Calculated properties

SiTiN₂ [R3̄m], pressurized to 15 GPa by GGA-PBE => density of states within about 0.2 eV of the Fermi level 0.144 states/eV per atom
AuInI4 [C2/m] by BLYP+D3 (remark: doubtful: the gap is so narrow that the bands may be crossed or inverted) => calculated band gap 0.1 eV
Sc₂Te₂ClI [P3m1] by GW (G₀W₀@PBEsol) => calculated smallest direct gap 2.589 eV
Ru₂PtNi [P3m1] by r²SCAN => density of states within about 0.2 eV of the Fermi level 1.194 states/eV per atom, mean Fermi velocity 3.363 10⁵ m/s
InGaAsSb [Pmm2], biaxially strained by +1.5% in the (010) plane, cell otherwise fixed by r²SCAN => mean distance to the nearest neighbour 2.619 Å, shortest distance from In to its first shell of neighbours 2.675 Å, longest distance from In to its first shell of neighbours 2.817 Å
Zr₂Ti₂Hf₃Si₅ [C2], pressurized to 3 GPa by r2SCAN+rVV10 => density of states within about 0.4 eV of the Fermi level 0.612 states/eV per atom
CdZn₂In₂O₆ [R3m], -0.8% (112̄0) biaxial strain by GGA-PBEsol => electron effective mass 0.12 m_e
ordered Zn₀.₅Cd₀.₅Te [P4/mmm] by GGA-PBEsol => density of states within about 0.2 eV of the Fermi level 0.486 states/eV per atom, mean Fermi velocity 5.478 10⁵ m/s
Al₆SbAs₅ [P3m1] by DFT-LDA => hole mass (harmonic mean over directions) 0.278 m_e, shear modulus (Hill average) 38.36 GPa, Young's modulus (Hill average) 97.51 GPa, elastic constant C11 129.2 GPa, elastic constant C12 45.03 GPa
TiSiTe, sheet by HSE (remark: doubtful: this k-mesh is coarse for a metal) => work function 4.9 eV
Hf₂Zr₂SnSe₁₀ [R3̄m] by MACE-MPA-0 (machine-learned potential) (remark: doubtful: it relaxed to a cell whose proportions differ from the given one's by over 8%) => shear modulus (Hill average) 24.45 GPa, Young's modulus (Hill average) 62.63 GPa, elastic constant C11 170.1 GPa, elastic constant C12 52.22 GPa, elastic constant C13 40.18 GPa, elastic constant C33 27.66 GPa
MoReS₂Se₂ [Pm] by GGA-PBE (remark: doubtful: it includes the strain energy of another functional's geometry) => formation energy -0.5 eV/atom